formula & symmetry & case & theory & Q_O (Bader, single atom at r = 3.5 Å from the defect centre) [e] & Q_Zn (Bader, single atom at r = 4.0 Å from the defect centre) [e] & mean QTAIM charge q(Zn) of 2 atoms 4.2 Å from the centre of the defect [e] & Q_O (Bader, single atom at r = 4.4 Å from the defect centre) [e] & mean QTAIM charge q(Zn) of 2 atoms 4.4 Å from the centre of the defect [e] & mean QTAIM charge q(O) of 2 atoms 4.9 Å from the centre of the defect [e] \\
\hline
wurtzite ZnO & P6$_3$mc, #186 & tin-silver pair (SnZn–AgZn), net charge +1 e & r²SCAN & -1.28 & 1.23 & 1.28 & -1.26 & 1.27 & -1.27 \\